1. tetragonal ZrO$_{2}$, $\mathrm{Li_{i}}$ defect: r²SCAN with HSE06 band edges (remark: further charges may be stable) emission FWHM at 300 K for hole capture in charge state 0 0.62 eV